Q: What does PBE+D3(BJ) give for the Vac_Se^{0} defect in silicon diselenide (Ibam, No. 72) (36-atom simulation cell, Si-rich chemical potentials)?
A: The formation enthalpy is 1.51 eV.

Task: estimate the r²SCAN+D3(BJ) result for the Se_S^{0} defect (site 2 of 2) in ordered LiInSe0.5S1.5 (C2, No. 5) (48-atom supercell, referenced to the pure elements).
Answer: formation enthalpy 0.33 eV

Q: What does PBEsol give for a neutral Nb vacancy in TaNbCo4 (F-43m) (24-atom cell, from the pure elements)?
A: The formation enthalpy is 2.75 eV.

Q: What does PET-MAD-S 1.6 (machine-learned potential) give for the Te_P^{0} defect (next to 4 Ti and 2 Zr) in a sheet of TiZrPTe2 (20-atom supercell, referenced to the pure elements)?
A: The formation enthalpy is 1.52 eV.

Task: estimate the PET-MAD-S 1.6 (machine-learned potential) result for a neutral Sb-on-Al antisite in InAlNSb (P3m1) (36-atom cell, from the pure elements).
Answer: formation enthalpy 2.32 eV

Q: What does PET-MAD-S 1.6 (machine-learned potential) give for the Zr_Ti^{0} defect in ordered Hf0.25Zr0.5Ti0.25N (R3m, No. 160) (32-atom supercell, referenced to the pure elements)?
A: The formation enthalpy is 0.03 eV.

Task: estimate the LDA result for the Vac_Zn^{0} defect in ordered Cd0.5Zn0.5S (P3m1, No. 156) (36-atom supercell, referenced to the pure elements) (remark: doubtful: it includes the strain energy of another functional's geometry).
Answer: formation enthalpy 4.09 eV

Task: estimate the r2SCAN result for the Au_i^{0} defect in AuInO2 (R-3m, No. 166) (28-atom supercell, referenced to the pure elements).
Answer: formation enthalpy 2.82 eV

Q: What does MACE-MPA-0+D3(BJ) (machine-learned potential) give for the Y_Al^{0} defect in LaYAl2O6 (R32, No. 155) (40-atom supercell, referenced to the pure elements)?
A: The formation enthalpy is 1.73 eV.

Task: estimate the PBEsol result for the Vac_Al^{0} defect (site 4 of 4) in GaAl2N3 (Cm, No. 8) (36-atom supercell, referenced to the pure elements).
Answer: formation enthalpy 9.53 eV

Task: estimate the r²SCAN+rVV10 result for the Vac_Sc^{0} defect in YScInN3 (I4mm, No. 107) (30-atom supercell, referenced to the pure elements).
Answer: formation enthalpy 9.61 eV

Q: What does SCAN give for the O_i^{0} defect in ordered Sn0.5Si0.5O2 (Pc, No. 7) (24-atom supercell, referenced to the pure elements) (remark: doubtful: it includes the strain energy of another functional's geometry)?
A: The formation enthalpy is 1.29 eV.

Task: estimate the MACE-MPA-0+D3(BJ) (machine-learned potential) result for the Vac_As^{0} defect (next to 3 Al and 1 Ga) in GaAl2PAs2 (P3m1, No. 156) ((0001) biaxial strain ε = +1.5% (indexed on the ordered crystal's axes), 24 atoms per cell, elemental reference states).
Answer: formation enthalpy 3.41 eV

Q: What does PBE give for the Vac_Ba^{0} defect in Ba2SrTi3O9 (Pmm2, No. 25) (30-atom supercell, referenced to the pure elements) (remark: doubtful)?
A: The formation enthalpy is 8.45 eV.

Task: estimate the SevenNet-l3i5 (machine-learned potential) result for the Vac_Lu^{0} defect in zircon-type lutetium phosphate (36-atom supercell, referenced to the pure elements).
Answer: formation enthalpy 14.95 eV

Task: estimate the MACE-MPA-0 (machine-learned potential) result for the H_i^{0} defect in ordered Na0.5Li0.5C (C2, No. 5) (24-atom supercell, referenced to the pure elements).
Answer: formation enthalpy 1.29 eV

Task: estimate the LDA result for the Vac_Co^{0} defect in CoPdTe4 (P2/m, No. 10) (24-atom supercell, referenced to the pure elements).
Answer: formation enthalpy 1.26 eV

Task: estimate the SCAN result for the As_Ru^{0} defect in marcasite-type ruthenium diarsenide (Pnnm, No. 58) (24-atom simulation cell, Ru-rich chemical potentials) (remark: doubtful: it includes the strain energy of another functional's geometry).
Answer: formation enthalpy 4.93 eV

Task: estimate the LDA result for the Vac_Si^{0} defect in WGeSi (I4mm, No. 107) (27-atom supercell, referenced to the pure elements) (remark: doubtful: it includes the strain energy of another functional's geometry).
Answer: formation enthalpy 2.11 eV

Task: estimate the PBEsol result for the Vac_N^{0} defect (next to 4 Ga) in ordered In0.2Ga0.8N (I-4, No. 82) (30-atom supercell, referenced to the pure elements).
Answer: formation enthalpy 3.71 eV

Q: What does LDA give for a neutral Mg vacancy in MgSiO3 (R3c) (40-atom cell, from the pure elements) (remark: doubtful: it includes the strain energy of another functional's geometry)?
A: The formation enthalpy is 8.93 eV.

Q: What does PBE give for the Vac_Pt^{0} defect in vacancy-ordered double perovskite cesium platinum iodide (36-atom supercell, referenced to the pure elements) (remark: doubtful: it includes the strain energy of another functional's geometry)?
A: The formation enthalpy is 3.16 eV.

Task: estimate the PET-OMat-S (machine-learned potential) result for the Vac_Na^{0} defect (site 2 of 2) in Na2Zn3Te4 (P-43m, No. 215) (36-atom supercell, referenced to the pure elements).
Answer: formation enthalpy 1.47 eV

Task: estimate the r2SCAN result for the Ga_In^{0} defect (site 2 of 3) in ordered In0.6Ga0.4As (Cm, No. 8) (30-atom supercell, referenced to the pure elements).
Answer: formation enthalpy -0.16 eV